DFT results

SnGe3O8 (C2/m) (+1% uniaxial strain along [100]) was studied in GGA-PBEsol, where its volume equals 10.1 Å³/atom.
Sr2DyBiO6 (Fm-3m) (at 4 GPa) was studied in GGA-PBEsol, where its volume equals 14.9 Å³/atom.
Au3Ni5 (I-4m2) was studied in MACE-MPA-0 (machine-learned potential), where its volume equals 13.6 Å³/atom.
MnRhCoGe (F-43m) was studied in PET-OMat-S (machine-learned potential), where its volume equals 13.0 Å³/atom.
Within r²SCAN, Mg2BiI (P4/mmm) is found to have a volume of 28.6 Å³/atom.
Within GGA-PBEsol, ZrWV2C4 (C2/m) is found to have a volume of 10.1 Å³/atom.
NiAgSn2 (P21/m) (-1.5% uniaxial strain along [010]) was studied in GGA-PBEsol, where its volume equals 18.6 Å³/atom.
Ti5Fe4Ir (P4/mmm) was studied in GGA-PBEsol, where its volume equals 12.9 Å³/atom.
Mg2HgSe3 (C2/m) was studied in GGA-PBEsol, where its volume equals 21.4 Å³/atom.
ordered Mg0.5Cd0.5Te (P4/mmm) was studied in MACE-MPA-0 (machine-learned potential), where its volume equals 28.1 Å³/atom.
Within MACE-MPA-0 (machine-learned potential), LaYAl2O6 (Pmma) (Pmma order with 33% unlike pairs) is found to have a volume of 10.8 Å³/atom.
Within r²SCAN, Zr4Ag3Pt5Sn4 (P-43m) is found to have a volume of 18.7 Å³/atom.